Relaxed structures from a DFT study of these cases:
- a 2-atom Ni cluster on Ir(111)
- a single Ni adatom on Ir(111)
- a 3-atom Ni cluster on Ir(111)
- a 4-atom Ni cluster on Ir(111)
- a 5-atom Ni cluster on Ir(111)
- a 6-atom Ni cluster on Ir(111)

They can include metastable forms and reference structures, such as a clean host or a free molecule. Learned potentials proposed many of the starting structures, and made any amorphous part.

A slab (Ir64Ni4, net moment 3.1 μB), relaxed in RPBE with the first 32 atoms held:
68
Lattice="10.9924 0 0 5.4962 9.5197 0 0 0 25.4431" pbc="T T F"
Ir 1.375 0.794 2.027
Ir 4.122 0.794 2.027
Ir 6.871 0.794 2.027
Ir 9.619 0.794 2.027
Ir 2.748 3.173 2.027
Ir 5.496 3.173 2.027
Ir 8.244 3.173 2.027
Ir 10.992 3.173 2.027
Ir 4.122 5.553 2.027
Ir 6.871 5.553 2.027
Ir 9.619 5.553 2.027
Ir 12.367 5.553 2.027
Ir 5.496 7.933 2.027
Ir 8.244 7.933 2.027
Ir 10.992 7.933 2.027
Ir 13.74 7.933 2.027
Ir 2.748 1.586 4.272
Ir 5.496 1.586 4.272
Ir 8.244 1.586 4.272
Ir 10.992 1.586 4.272
Ir 4.122 3.966 4.272
Ir 6.871 3.966 4.272
Ir 9.619 3.966 4.272
Ir 12.367 3.966 4.272
Ir 5.496 6.347 4.272
Ir 8.244 6.347 4.272
Ir 10.992 6.347 4.272
Ir 13.74 6.347 4.272
Ir 6.871 8.727 4.272
Ir 9.619 8.727 4.272
Ir 12.367 8.727 4.272
Ir 15.115 8.727 4.272
Ir 0.004 0.007 6.493
Ir 2.744 0.008 6.494
Ir 5.496 0.001 6.474
Ir 8.245 0 6.474
Ir 1.375 2.38 6.48
Ir 4.114 2.38 6.494
Ir 6.871 2.38 6.475
Ir 9.627 2.38 6.493
Ir 2.744 4.753 6.493
Ir 5.496 4.76 6.478
Ir 8.246 4.76 6.478
Ir 10.997 4.753 6.493
Ir 4.123 7.14 6.475
Ir 6.871 7.141 6.477
Ir 9.619 7.14 6.475
Ir 12.367 7.139 6.474
Ir 1.374 0.73 8.705
Ir 4.123 0.793 8.733
Ir 6.87 0.79 8.676
Ir 9.617 0.792 8.732
Ir 2.803 3.205 8.705
Ir 5.516 3.174 8.682
Ir 8.225 3.174 8.682
Ir 10.938 3.204 8.705
Ir 4.132 5.569 8.682
Ir 6.87 5.553 8.68
Ir 9.608 5.569 8.682
Ir 12.367 5.554 8.732
Ir 5.487 7.916 8.682
Ir 8.253 7.916 8.682
Ir 10.995 7.934 8.676
Ir 13.738 7.934 8.676
Ni 2.613 1.665 10.692
Ni 11.127 1.665 10.692
Ni 12.366 3.812 10.691
Ni 1.374 2.38 12.547

A slab (Ir64Ni5, net moment 4 μB), relaxed in r2SCAN+rVV10 with the first 32 atoms held:
69
Lattice="10.8442 0 0 5.4221 9.3913 0 0 0 25.1" pbc="T T F"
Ir 1.356 0.783 2
Ir 4.067 0.783 2
Ir 6.778 0.783 2
Ir 9.489 0.783 2
Ir 2.711 3.13 2
Ir 5.422 3.13 2
Ir 8.133 3.13 2
Ir 10.844 3.13 2
Ir 4.067 5.478 2
Ir 6.778 5.478 2
Ir 9.489 5.478 2
Ir 12.2 5.478 2
Ir 5.422 7.826 2
Ir 8.133 7.826 2
Ir 10.844 7.826 2
Ir 13.555 7.826 2
Ir 2.711 1.565 4.214
Ir 5.422 1.565 4.214
Ir 8.133 1.565 4.214
Ir 10.844 1.565 4.214
Ir 4.067 3.913 4.214
Ir 6.778 3.913 4.214
Ir 9.489 3.913 4.214
Ir 12.2 3.913 4.214
Ir 5.422 6.261 4.214
Ir 8.133 6.261 4.214
Ir 10.844 6.261 4.214
Ir 13.555 6.261 4.214
Ir 6.778 8.609 4.214
Ir 9.489 8.609 4.214
Ir 12.2 8.609 4.214
Ir 14.911 8.609 4.214
Ir 0.007 -0.001 6.394
Ir 2.711 0.005 6.414
Ir 8.133 0 6.393
Ir 4.066 2.353 6.4
Ir 6.775 2.357 6.395
Ir 9.491 2.357 6.395
Ir 12.2 2.353 6.4
Ir 5.42 4.694 6.416
Ir 8.133 4.698 6.407
Ir 10.846 4.694 6.416
Ir 13.555 4.698 6.405
Ir 4.071 7.037 6.393
Ir 6.777 7.035 6.4
Ir 9.489 7.035 6.4
Ir 12.195 7.037 6.393
Ir 10.837 9.39 6.394
Ir 1.347 0.739 8.611
Ir 4.076 0.739 8.611
Ir 6.79 0.769 8.567
Ir 9.478 0.769 8.567
Ir 2.712 3.128 8.552
Ir 5.472 3.075 8.604
Ir 8.133 3.115 8.567
Ir 10.795 3.076 8.604
Ir 4.059 5.547 8.606
Ir 6.799 5.492 8.627
Ir 9.467 5.492 8.627
Ir 12.207 5.546 8.605
Ir 5.426 7.84 8.567
Ir 8.133 7.813 8.575
Ir 10.84 7.839 8.567
Ir 13.555 7.846 8.562
Ni 1.477 2.473 10.529
Ni 3.946 2.469 10.529
Ni 2.712 4.57 10.547
Ni 5.23 4.577 10.489
Ni 11.036 4.577 10.49

A slab (Ir64Ni5, net moment 4.1 μB), relaxed in r2SCAN+rVV10 with the first 32 atoms held:
69
Lattice="10.8442 0 0 5.4221 9.3913 0 0 0 25.1" pbc="T T F"
Ir 1.356 0.783 2
Ir 4.067 0.783 2
Ir 6.778 0.783 2
Ir 9.489 0.783 2
Ir 2.711 3.13 2
Ir 5.422 3.13 2
Ir 8.133 3.13 2
Ir 10.844 3.13 2
Ir 4.067 5.478 2
Ir 6.778 5.478 2
Ir 9.489 5.478 2
Ir 12.2 5.478 2
Ir 5.422 7.826 2
Ir 8.133 7.826 2
Ir 10.844 7.826 2
Ir 13.555 7.826 2
Ir 2.711 1.565 4.214
Ir 5.422 1.565 4.214
Ir 8.133 1.565 4.214
Ir 10.844 1.565 4.214
Ir 4.067 3.913 4.214
Ir 6.778 3.913 4.214
Ir 9.489 3.913 4.214
Ir 12.2 3.913 4.214
Ir 5.422 6.261 4.214
Ir 8.133 6.261 4.214
Ir 10.844 6.261 4.214
Ir 13.555 6.261 4.214
Ir 6.778 8.609 4.214
Ir 9.489 8.609 4.214
Ir 12.2 8.609 4.214
Ir 14.911 8.609 4.214
Ir 2.711 0.001 6.39
Ir 5.421 0.01 6.407
Ir 8.131 0.004 6.405
Ir 1.356 2.347 6.39
Ir 6.779 2.349 6.401
Ir 9.484 2.346 6.401
Ir 4.071 2.351 6.404
Ir 2.719 4.689 6.407
Ir 5.424 4.697 6.401
Ir 8.126 4.692 6.401
Ir 10.847 4.695 6.393
Ir 4.069 7.039 6.405
Ir 6.774 7.04 6.401
Ir 9.489 7.046 6.393
Ir 12.202 7.045 6.399
Ir 16.264 9.39 6.393
Ir 6.771 0.724 8.621
Ir 1.352 0.781 8.564
Ir 4.055 0.763 8.612
Ir 9.495 0.783 8.615
Ir 2.689 3.13 8.612
Ir 5.418 3.128 8.571
Ir 10.865 3.131 8.569
Ir 8.189 3.168 8.613
Ir 4.013 5.502 8.621
Ir 6.838 5.508 8.613
Ir 9.504 5.487 8.563
Ir 12.188 5.481 8.572
Ir 5.425 7.831 8.615
Ir 8.144 7.844 8.569
Ir 10.84 7.815 8.572
Ir 13.553 7.825 8.578
Ni 7.926 1.692 10.519
Ni 5.428 6.019 10.519
Ni 5.465 1.736 10.552
Ni 4.235 3.865 10.552
Ni 6.675 3.854 10.564

A slab (Ir64Ni5, net moment 5.2 μB), relaxed in r2SCAN+rVV10 with the first 32 atoms held:
69
Lattice="10.8442 0 0 5.4221 9.3913 0 0 0 25.1" pbc="T T F"
Ir 1.356 0.783 2
Ir 4.067 0.783 2
Ir 6.778 0.783 2
Ir 9.489 0.783 2
Ir 2.711 3.13 2
Ir 5.422 3.13 2
Ir 8.133 3.13 2
Ir 10.844 3.13 2
Ir 4.067 5.478 2
Ir 6.778 5.478 2
Ir 9.489 5.478 2
Ir 12.2 5.478 2
Ir 5.422 7.826 2
Ir 8.133 7.826 2
Ir 10.844 7.826 2
Ir 13.555 7.826 2
Ir 2.711 1.565 4.214
Ir 5.422 1.565 4.214
Ir 8.133 1.565 4.214
Ir 10.844 1.565 4.214
Ir 4.067 3.913 4.214
Ir 6.778 3.913 4.214
Ir 9.489 3.913 4.214
Ir 12.2 3.913 4.214
Ir 5.422 6.261 4.214
Ir 8.133 6.261 4.214
Ir 10.844 6.261 4.214
Ir 13.555 6.261 4.214
Ir 6.778 8.609 4.214
Ir 9.489 8.609 4.214
Ir 12.2 8.609 4.214
Ir 14.911 8.609 4.214
Ir 8.132 -0.001 6.397
Ir 4.071 2.344 6.396
Ir 9.485 2.347 6.395
Ir 12.195 2.347 6.395
Ir 6.781 2.352 6.407
Ir 5.423 4.696 6.391
Ir 8.139 4.699 6.401
Ir 10.842 4.695 6.395
Ir 13.553 4.698 6.395
Ir 4.071 7.044 6.408
Ir 6.782 7.04 6.399
Ir 9.488 7.036 6.401
Ir 12.197 7.044 6.396
Ir 5.422 9.386 6.408
Ir 8.131 9.388 6.391
Ir 10.841 9.385 6.407
Ir 1.35 0.789 8.616
Ir 4.069 0.805 8.575
Ir 6.776 0.783 8.573
Ir 9.472 0.8 8.572
Ir 2.711 3.132 8.567
Ir 5.405 3.117 8.575
Ir 8.133 3.118 8.618
Ir 10.856 3.12 8.565
Ir 9.538 5.449 8.597
Ir 4.06 5.48 8.616
Ir 6.744 5.462 8.558
Ir 12.214 5.474 8.565
Ir 10.855 7.832 8.618
Ir 13.533 7.831 8.572
Ir 5.373 7.856 8.613
Ir 8.13 7.864 8.558
Ni 8.035 4.942 10.542
Ni 9.226 7.004 10.542
Ni 5.67 6.301 10.565
Ni 6.868 8.376 10.566
Ni 7.458 6.651 12.008

A slab (Ir64Ni5, net moment 1.6 μB), relaxed in RPBE with the first 32 atoms held:
69
Lattice="10.9924 0 0 5.4962 9.5197 0 0 0 25.4431" pbc="T T F"
Ir 1.375 0.794 2.027
Ir 4.122 0.794 2.027
Ir 6.871 0.794 2.027
Ir 9.619 0.794 2.027
Ir 2.748 3.173 2.027
Ir 5.496 3.173 2.027
Ir 8.244 3.173 2.027
Ir 10.992 3.173 2.027
Ir 4.122 5.553 2.027
Ir 6.871 5.553 2.027
Ir 9.619 5.553 2.027
Ir 12.367 5.553 2.027
Ir 5.496 7.933 2.027
Ir 8.244 7.933 2.027
Ir 10.992 7.933 2.027
Ir 13.74 7.933 2.027
Ir 2.748 1.586 4.272
Ir 5.496 1.586 4.272
Ir 8.244 1.586 4.272
Ir 10.992 1.586 4.272
Ir 4.122 3.966 4.272
Ir 6.871 3.966 4.272
Ir 9.619 3.966 4.272
Ir 12.367 3.966 4.272
Ir 5.496 6.347 4.272
Ir 8.244 6.347 4.272
Ir 10.992 6.347 4.272
Ir 13.74 6.347 4.272
Ir 6.871 8.727 4.272
Ir 9.619 8.727 4.272
Ir 12.367 8.727 4.272
Ir 15.115 8.727 4.272
Ir 2.752 0.004 6.475
Ir 5.502 0.008 6.498
Ir 8.238 0.007 6.491
Ir 1.38 2.381 6.475
Ir 4.134 2.387 6.499
Ir 6.865 2.384 6.498
Ir 9.611 2.381 6.484
Ir 2.758 4.761 6.498
Ir 5.497 4.753 6.498
Ir 8.237 4.755 6.499
Ir 10.997 4.76 6.473
Ir 4.125 7.131 6.491
Ir 6.867 7.133 6.484
Ir 9.621 7.143 6.473
Ir 12.368 7.141 6.479
Ir 16.483 9.516 6.476
Ir 6.856 0.724 8.739
Ir 1.366 0.788 8.673
Ir 4.104 0.767 8.725
Ir 9.624 0.791 8.727
Ir 2.716 3.17 8.725
Ir 5.485 3.167 8.688
Ir 8.306 3.218 8.729
Ir 11.013 3.172 8.68
Ir 4.056 5.575 8.739
Ir 6.94 5.585 8.729
Ir 9.638 5.565 8.677
Ir 12.351 5.557 8.685
Ir 5.497 7.939 8.727
Ir 10.988 7.918 8.686
Ir 13.738 7.931 8.69
Ir 8.253 7.951 8.68
Ni 8.076 1.706 10.634
Ni 5.516 6.141 10.634
Ni 5.553 1.73 10.675
Ni 4.275 3.945 10.675
Ni 6.777 3.913 10.689

A slab (Ir64Ni5, net moment 3.5 μB), relaxed in RPBE with the first 32 atoms held:
69
Lattice="10.9924 0 0 5.4962 9.5197 0 0 0 25.4431" pbc="T T F"
Ir 1.375 0.794 2.027
Ir 4.122 0.794 2.027
Ir 6.871 0.794 2.027
Ir 9.619 0.794 2.027
Ir 2.748 3.173 2.027
Ir 5.496 3.173 2.027
Ir 8.244 3.173 2.027
Ir 10.992 3.173 2.027
Ir 4.122 5.553 2.027
Ir 6.871 5.553 2.027
Ir 9.619 5.553 2.027
Ir 12.367 5.553 2.027
Ir 5.496 7.933 2.027
Ir 8.244 7.933 2.027
Ir 10.992 7.933 2.027
Ir 13.74 7.933 2.027
Ir 2.748 1.586 4.272
Ir 5.496 1.586 4.272
Ir 8.244 1.586 4.272
Ir 10.992 1.586 4.272
Ir 4.122 3.966 4.272
Ir 6.871 3.966 4.272
Ir 9.619 3.966 4.272
Ir 12.367 3.966 4.272
Ir 5.496 6.347 4.272
Ir 8.244 6.347 4.272
Ir 10.992 6.347 4.272
Ir 13.74 6.347 4.272
Ir 6.871 8.727 4.272
Ir 9.619 8.727 4.272
Ir 12.367 8.727 4.272
Ir 15.115 8.727 4.272
Ir 8.242 0.002 6.479
Ir 4.129 2.377 6.475
Ir 6.875 2.383 6.493
Ir 9.615 2.383 6.481
Ir 12.363 2.379 6.476
Ir 5.502 4.766 6.485
Ir 8.243 4.765 6.496
Ir 10.989 4.762 6.478
Ir 13.74 4.763 6.476
Ir 4.124 7.143 6.493
Ir 6.87 7.14 6.483
Ir 9.614 7.138 6.496
Ir 12.363 7.142 6.48
Ir 5.495 9.517 6.493
Ir 8.243 9.513 6.485
Ir 10.992 9.514 6.493
Ir 1.366 0.794 8.734
Ir 4.125 0.82 8.689
Ir 6.867 0.795 8.689
Ir 9.599 0.812 8.686
Ir 2.747 3.173 8.678
Ir 5.473 3.156 8.689
Ir 8.246 3.163 8.738
Ir 11.008 3.16 8.677
Ir 6.838 5.535 8.662
Ir 9.675 5.52 8.716
Ir 12.386 5.545 8.677
Ir 4.117 5.559 8.734
Ir 11.003 7.936 8.738
Ir 13.714 7.941 8.686
Ir 5.438 7.966 8.728
Ir 8.243 7.969 8.661
Ni 8.121 5.011 10.671
Ni 5.746 6.373 10.693
Ni 9.339 7.12 10.671
Ni 6.971 8.496 10.693
Ni 7.552 6.746 12.208

A slab (Ir64Ni6, net moment 5 μB), relaxed in r2SCAN+rVV10 with the first 32 atoms held:
70
Lattice="10.8442 0 0 5.4221 9.3913 0 0 0 25.1" pbc="T T F"
Ir 1.356 0.783 2
Ir 4.067 0.783 2
Ir 6.778 0.783 2
Ir 9.489 0.783 2
Ir 2.711 3.13 2
Ir 5.422 3.13 2
Ir 8.133 3.13 2
Ir 10.844 3.13 2
Ir 4.067 5.478 2
Ir 6.778 5.478 2
Ir 9.489 5.478 2
Ir 12.2 5.478 2
Ir 5.422 7.826 2
Ir 8.133 7.826 2
Ir 10.844 7.826 2
Ir 13.555 7.826 2
Ir 2.711 1.565 4.214
Ir 5.422 1.565 4.214
Ir 8.133 1.565 4.214
Ir 10.844 1.565 4.214
Ir 4.067 3.913 4.214
Ir 6.778 3.913 4.214
Ir 9.489 3.913 4.214
Ir 12.2 3.913 4.214
Ir 5.422 6.261 4.214
Ir 8.133 6.261 4.214
Ir 10.844 6.261 4.214
Ir 13.555 6.261 4.214
Ir 6.778 8.609 4.214
Ir 9.489 8.609 4.214
Ir 12.2 8.609 4.214
Ir 14.911 8.609 4.214
Ir 1.365 2.343 6.393
Ir 4.066 2.348 6.417
Ir 6.768 2.343 6.393
Ir 9.488 2.348 6.392
Ir 2.712 4.696 6.399
Ir 5.421 4.696 6.399
Ir 8.132 4.706 6.393
Ir 10.845 4.706 6.393
Ir 4.066 7.042 6.399
Ir 6.777 7.043 6.417
Ir 9.488 7.048 6.409
Ir 12.2 7.043 6.417
Ir 5.43 9.385 6.393
Ir 8.137 9.389 6.409
Ir 10.84 9.389 6.409
Ir 13.546 9.385 6.393
Ir 1.345 0.788 8.567
Ir 4.066 0.758 8.634
Ir 6.787 0.788 8.567
Ir 9.488 0.801 8.561
Ir 2.65 3.107 8.606
Ir 5.481 3.107 8.606
Ir 8.149 3.12 8.561
Ir 10.827 3.12 8.561
Ir 6.826 5.437 8.606
Ir 12.149 5.437 8.606
Ir 4.065 5.478 8.556
Ir 9.488 5.466 8.566
Ir 8.154 7.838 8.634
Ir 10.822 7.837 8.634
Ir 5.411 7.888 8.606
Ir 13.564 7.888 8.606
Ni 4.066 2.58 10.506
Ni 6.575 6.927 10.506
Ni 12.401 6.927 10.506
Ni 2.839 4.77 10.553
Ni 5.293 4.77 10.553
Ni 4.066 6.895 10.553

A slab (Ir64Ni6, net moment 5.2 μB), relaxed in r2SCAN+rVV10 with the first 32 atoms held:
70
Lattice="10.8442 0 0 5.4221 9.3913 0 0 0 25.1" pbc="T T F"
Ir 1.356 0.783 2
Ir 4.067 0.783 2
Ir 6.778 0.783 2
Ir 9.489 0.783 2
Ir 2.711 3.13 2
Ir 5.422 3.13 2
Ir 8.133 3.13 2
Ir 10.844 3.13 2
Ir 4.067 5.478 2
Ir 6.778 5.478 2
Ir 9.489 5.478 2
Ir 12.2 5.478 2
Ir 5.422 7.826 2
Ir 8.133 7.826 2
Ir 10.844 7.826 2
Ir 13.555 7.826 2
Ir 2.711 1.565 4.214
Ir 5.422 1.565 4.214
Ir 8.133 1.565 4.214
Ir 10.844 1.565 4.214
Ir 4.067 3.913 4.214
Ir 6.778 3.913 4.214
Ir 9.489 3.913 4.214
Ir 12.2 3.913 4.214
Ir 5.422 6.261 4.214
Ir 8.133 6.261 4.214
Ir 10.844 6.261 4.214
Ir 13.555 6.261 4.214
Ir 6.778 8.609 4.214
Ir 9.489 8.609 4.214
Ir 12.2 8.609 4.214
Ir 14.911 8.609 4.214
Ir 5.419 0.001 6.395
Ir 8.135 0.001 6.395
Ir 1.355 2.348 6.398
Ir 4.067 2.352 6.402
Ir 6.777 2.357 6.401
Ir 9.487 2.352 6.402
Ir 2.715 4.694 6.402
Ir 5.424 4.697 6.401
Ir 8.13 4.697 6.402
Ir 10.839 4.694 6.402
Ir 4.074 7.039 6.401
Ir 6.777 7.04 6.402
Ir 9.48 7.039 6.401
Ir 12.199 7.041 6.395
Ir 5.425 9.388 6.402
Ir 8.13 9.388 6.402
Ir 1.356 0.784 8.613
Ir 4.069 0.781 8.575
Ir 6.778 0.769 8.565
Ir 9.486 0.781 8.575
Ir 2.71 3.13 8.612
Ir 5.428 3.072 8.62
Ir 8.127 3.071 8.621
Ir 10.846 3.13 8.612
Ir 4.019 5.513 8.62
Ir 6.777 5.478 8.573
Ir 9.537 5.514 8.62
Ir 12.2 5.481 8.575
Ir 10.856 7.833 8.565
Ir 13.544 7.833 8.565
Ir 5.368 7.85 8.621
Ir 8.188 7.85 8.621
Ni 4.306 4.051 10.525
Ni 9.251 4.051 10.524
Ni 6.778 8.336 10.523
Ni 6.779 4.056 10.568
Ni 5.546 6.189 10.568
Ni 8.011 6.189 10.567

A slab (Ir64Ni6, net moment 6.2 μB), relaxed in r2SCAN+rVV10 with the first 32 atoms held:
70
Lattice="10.8442 0 0 5.4221 9.3913 0 0 0 25.1" pbc="T T F"
Ir 1.356 0.783 2
Ir 4.067 0.783 2
Ir 6.778 0.783 2
Ir 9.489 0.783 2
Ir 2.711 3.13 2
Ir 5.422 3.13 2
Ir 8.133 3.13 2
Ir 10.844 3.13 2
Ir 4.067 5.478 2
Ir 6.778 5.478 2
Ir 9.489 5.478 2
Ir 12.2 5.478 2
Ir 5.422 7.826 2
Ir 8.133 7.826 2
Ir 10.844 7.826 2
Ir 13.555 7.826 2
Ir 2.711 1.565 4.214
Ir 5.422 1.565 4.214
Ir 8.133 1.565 4.214
Ir 10.844 1.565 4.214
Ir 4.067 3.913 4.214
Ir 6.778 3.913 4.214
Ir 9.489 3.913 4.214
Ir 12.2 3.913 4.214
Ir 5.422 6.261 4.214
Ir 8.133 6.261 4.214
Ir 10.844 6.261 4.214
Ir 13.555 6.261 4.214
Ir 6.778 8.609 4.214
Ir 9.489 8.609 4.214
Ir 12.2 8.609 4.214
Ir 14.911 8.609 4.214
Ir 2.709 0.009 6.419
Ir 5.422 -0.001 6.393
Ir 8.133 0.004 6.395
Ir 1.352 2.341 6.406
Ir 4.062 2.345 6.393
Ir 6.776 2.35 6.395
Ir 9.495 2.338 6.414
Ir 2.711 4.691 6.39
Ir 5.42 4.688 6.405
Ir 8.13 4.693 6.399
Ir 10.843 4.699 6.393
Ir 4.067 7.037 6.389
Ir 9.476 7.049 6.402
Ir 12.196 7.043 6.395
Ir 6.772 7.051 6.407
Ir 5.425 9.388 6.404
Ir 1.351 0.786 8.627
Ir 4.151 0.776 8.58
Ir 6.801 0.775 8.562
Ir 9.478 0.765 8.631
Ir 5.435 3.133 8.617
Ir 8.117 3.128 8.575
Ir 2.711 3.165 8.562
Ir 10.807 3.19 8.591
Ir 4.068 5.494 8.571
Ir 6.782 5.464 8.574
Ir 9.479 5.49 8.568
Ir 12.197 5.481 8.613
Ir 5.397 7.765 8.595
Ir 8.135 7.785 8.626
Ir 10.856 7.813 8.566
Ir 13.553 7.822 8.564
Ni 2.879 0.085 10.519
Ni 10.827 1.772 10.545
Ni 3.765 2.305 10.556
Ni 12.315 3.652 10.576
Ni 6.037 8.924 10.624
Ni 1.839 1.617 11.834

A slab (Ir64Ni6, net moment 6.1 μB), relaxed in r2SCAN+rVV10 with the first 32 atoms held:
70
Lattice="10.8442 0 0 5.4221 9.3913 0 0 0 25.1" pbc="T T F"
Ir 1.356 0.783 2
Ir 4.067 0.783 2
Ir 6.778 0.783 2
Ir 9.489 0.783 2
Ir 2.711 3.13 2
Ir 5.422 3.13 2
Ir 8.133 3.13 2
Ir 10.844 3.13 2
Ir 4.067 5.478 2
Ir 6.778 5.478 2
Ir 9.489 5.478 2
Ir 12.2 5.478 2
Ir 5.422 7.826 2
Ir 8.133 7.826 2
Ir 10.844 7.826 2
Ir 13.555 7.826 2
Ir 2.711 1.565 4.214
Ir 5.422 1.565 4.214
Ir 8.133 1.565 4.214
Ir 10.844 1.565 4.214
Ir 4.067 3.913 4.214
Ir 6.778 3.913 4.214
Ir 9.489 3.913 4.214
Ir 12.2 3.913 4.214
Ir 5.422 6.261 4.214
Ir 8.133 6.261 4.214
Ir 10.844 6.261 4.214
Ir 13.555 6.261 4.214
Ir 6.778 8.609 4.214
Ir 9.489 8.609 4.214
Ir 12.2 8.609 4.214
Ir 14.911 8.609 4.214
Ir 2.709 0 6.398
Ir 8.13 0 6.395
Ir 4.065 2.343 6.406
Ir 6.775 2.347 6.401
Ir 9.487 2.348 6.395
Ir 1.361 2.353 6.389
Ir 2.721 4.697 6.405
Ir 5.426 4.697 6.405
Ir 8.134 4.702 6.403
Ir 10.852 4.694 6.383
Ir 4.069 7.043 6.401
Ir 6.773 7.044 6.397
Ir 9.483 7.044 6.399
Ir 12.197 7.046 6.399
Ir 5.429 9.389 6.402
Ir 10.833 9.385 6.414
Ir 1.316 0.829 8.579
Ir 6.788 0.782 8.573
Ir 9.475 0.788 8.566
Ir 2.708 3.135 8.613
Ir 5.423 3.124 8.579
Ir 8.136 3.116 8.571
Ir 10.838 3.146 8.564
Ir 6.777 5.425 8.61
Ir 4.084 5.486 8.615
Ir 9.521 5.451 8.592
Ir 12.203 5.475 8.565
Ir 5.371 7.845 8.616
Ir 8.134 7.814 8.566
Ir 10.85 7.829 8.627
Ir 13.537 7.824 8.57
Ir 4.113 0.786 8.652
Ni 2.685 1.382 10.53
Ni 8.218 6.253 10.508
Ni 6.738 8.739 10.517
Ni 9.194 8.561 10.63
Ni 5.861 6.513 10.663
Ni 7.497 7.528 12.228

A slab (Ir64Ni6, net moment 3.1 μB), relaxed in RPBE with the first 32 atoms held:
70
Lattice="10.9924 0 0 5.4962 9.5197 0 0 0 25.4431" pbc="T T F"
Ir 1.375 0.794 2.027
Ir 4.122 0.794 2.027
Ir 6.871 0.794 2.027
Ir 9.619 0.794 2.027
Ir 2.748 3.173 2.027
Ir 5.496 3.173 2.027
Ir 8.244 3.173 2.027
Ir 10.992 3.173 2.027
Ir 4.122 5.553 2.027
Ir 6.871 5.553 2.027
Ir 9.619 5.553 2.027
Ir 12.367 5.553 2.027
Ir 5.496 7.933 2.027
Ir 8.244 7.933 2.027
Ir 10.992 7.933 2.027
Ir 13.74 7.933 2.027
Ir 2.748 1.586 4.272
Ir 5.496 1.586 4.272
Ir 8.244 1.586 4.272
Ir 10.992 1.586 4.272
Ir 4.122 3.966 4.272
Ir 6.871 3.966 4.272
Ir 9.619 3.966 4.272
Ir 12.367 3.966 4.272
Ir 5.496 6.347 4.272
Ir 8.244 6.347 4.272
Ir 10.992 6.347 4.272
Ir 13.74 6.347 4.272
Ir 6.871 8.727 4.272
Ir 9.619 8.727 4.272
Ir 12.367 8.727 4.272
Ir 15.115 8.727 4.272
Ir 1.387 2.379 6.48
Ir 4.122 2.38 6.503
Ir 6.857 2.379 6.48
Ir 9.618 2.38 6.466
Ir 2.752 4.762 6.5
Ir 5.492 4.762 6.5
Ir 8.239 4.772 6.48
Ir 10.998 4.772 6.48
Ir 4.122 7.135 6.5
Ir 6.87 7.14 6.503
Ir 9.618 7.147 6.493
Ir 12.366 7.14 6.503
Ir 5.504 9.509 6.48
Ir 8.251 9.516 6.493
Ir 10.986 9.516 6.493
Ir 13.733 9.509 6.48
Ir 1.363 0.799 8.682
Ir 4.122 0.769 8.744
Ir 6.881 0.799 8.682
Ir 9.618 0.815 8.672
Ir 2.684 3.143 8.722
Ir 5.561 3.143 8.722
Ir 8.263 3.162 8.672
Ir 10.973 3.162 8.672
Ir 6.928 5.513 8.722
Ir 9.618 5.541 8.682
Ir 12.308 5.513 8.722
Ir 4.122 5.553 8.661
Ir 8.266 7.945 8.744
Ir 10.971 7.945 8.744
Ir 5.49 8.004 8.722
Ir 13.747 8.004 8.722
Ni 4.122 2.623 10.638
Ni 6.66 7.018 10.638
Ni 12.577 7.018 10.638
Ni 2.873 4.832 10.685
Ni 5.372 4.832 10.685
Ni 4.122 6.996 10.685

A slab (Ir64Ni6, net moment 3.7 μB), relaxed in RPBE with the first 32 atoms held:
70
Lattice="10.9924 0 0 5.4962 9.5197 0 0 0 25.4431" pbc="T T F"
Ir 1.375 0.794 2.027
Ir 4.122 0.794 2.027
Ir 6.871 0.794 2.027
Ir 9.619 0.794 2.027
Ir 2.748 3.173 2.027
Ir 5.496 3.173 2.027
Ir 8.244 3.173 2.027
Ir 10.992 3.173 2.027
Ir 4.122 5.553 2.027
Ir 6.871 5.553 2.027
Ir 9.619 5.553 2.027
Ir 12.367 5.553 2.027
Ir 5.496 7.933 2.027
Ir 8.244 7.933 2.027
Ir 10.992 7.933 2.027
Ir 13.74 7.933 2.027
Ir 2.748 1.586 4.272
Ir 5.496 1.586 4.272
Ir 8.244 1.586 4.272
Ir 10.992 1.586 4.272
Ir 4.122 3.966 4.272
Ir 6.871 3.966 4.272
Ir 9.619 3.966 4.272
Ir 12.367 3.966 4.272
Ir 5.496 6.347 4.272
Ir 8.244 6.347 4.272
Ir 10.992 6.347 4.272
Ir 13.74 6.347 4.272
Ir 6.871 8.727 4.272
Ir 9.619 8.727 4.272
Ir 12.367 8.727 4.272
Ir 15.115 8.727 4.272
Ir 8.24 0.001 6.477
Ir 1.379 2.385 6.472
Ir 4.121 2.373 6.492
Ir 6.868 2.38 6.482
Ir 9.615 2.381 6.476
Ir 2.76 4.757 6.491
Ir 5.502 4.762 6.491
Ir 8.244 4.767 6.494
Ir 10.999 4.76 6.466
Ir 4.125 7.14 6.484
Ir 6.872 7.143 6.49
Ir 9.611 7.141 6.492
Ir 12.363 7.142 6.479
Ir 5.505 9.518 6.494
Ir 8.242 9.519 6.491
Ir 10.98 9.518 6.503
Ir 1.318 0.834 8.711
Ir 6.882 0.794 8.687
Ir 9.6 0.802 8.677
Ir 2.743 3.173 8.729
Ir 5.498 3.17 8.692
Ir 8.248 3.158 8.684
Ir 10.984 3.19 8.675
Ir 6.872 5.497 8.728
Ir 9.647 5.526 8.716
Ir 12.371 5.549 8.676
Ir 4.141 5.564 8.731
Ir 8.253 7.928 8.665
Ir 11.008 7.932 8.736
Ir 13.721 7.931 8.681
Ir 5.439 7.959 8.722
Ir 4.181 0.799 8.765
Ni 8.304 6.378 10.649
Ni 2.726 1.403 10.652
Ni 6.87 8.803 10.657
Ni 5.875 6.572 10.784
Ni 9.339 8.654 10.755
Ni 7.578 7.588 12.457
